Computed values

- Y2Sc3InN6 in P2/m: mBEEF theoretical widest gap near the Fermi level 1.125 eV, theoretical gap between filled and empty levels 1.125 eV